PBE+D3(BJ) predicts that the (10-10) surface plane of rhombohedral MgZnO2 (R-3m, No. 166) (5.3 Å slab) (remark: doubtful: it includes the strain energy of another functional's geometry) has a surface energy of 2.01 J/m². rSCAN gives the (001) surface plane of rock-salt ScP (Fm-3m, No. 225) (5.3 Å slab) (remark: doubtful) a density of states within about 0.2 eV of the Fermi level of 0.038 states/eV per atom. PBE+D3(BJ) gives a sheet of TaWS3Se (C2/m) (1 layer) an energy of formation of -0.83 eV per atom. MACE-MPA-0 (machine-learned potential) gives In4GaAs2Sb3 (R3m) an elastic constant C44 of 16.57 GPa, a Poisson's ratio (Hill average) of 0.313, a Vickers hardness (empirical estimate) of 2.937 GPa, a longitudinal speed of sound in a polycrystal of 3.647 km/s, a transverse speed of sound in a polycrystal of 1.903 km/s and an elastic Debye temperature of 199.1 K. rev-vdW-DF2 predicts that the (001) surface of FeB-type MnB (Pnma) (4.1 Å film) (remark: doubtful) has a density of states within about 0.2 eV of the Fermi level of 0.436 states/eV per atom, a spin polarisation near the Fermi level of 39.39 % and a largest spin moment on one atom of 2.726 μB. PBE predicts that the (010) surface plane of orthorhombic Ge2N2O (Cmc21, No. 36) (11.7 Å slab) has a calculated band gap of 1.73 eV. PBEsol gives the (010) surface of HfTi2N3 (C2/c) (13.8 Å film) a surface energy of 2.97 J/m². r2SCAN predicts that the (100) surface of Cu3SbSe4 (I-42m) (11.3 Å film) (remark: doubtful: the cell's symmetry or starting geometry may have kept it from a lower structure) has a work function of 5.53 eV. LAK gives Nb substituting for Mo in WMoO6 (P4mm) (1 in 4) a calculated widest gap near the Fermi level of 0.975 eV and a calculated gap between filled and empty levels of 0.000 eV. PBEsol predicts that rhombohedral HgZnSeTe (R3m, No. 160) (remark: doubtful) has a density of states within about 0.4 eV of the Fermi level of 0.049 states/eV per atom. PBEsol gives orthorhombic Sc4InN5 (Immm, No. 71) a bulk modulus of 206 GPa. PET-OMat-S (machine-learned potential) predicts that the (110) surface plane of tetragonal SnGeSeTe (P4mm, No. 99) (8.9 Å slab) has a surface energy of 0.17 J/m².